First-principles data

Compound, Space group, Case, Method, Remark, Maximum local spin moment [Bohr magnetons]
ErH3O3, P63/m, "(0001) surface, 3.5 Å film", PBEsol, not the ground state, 2.864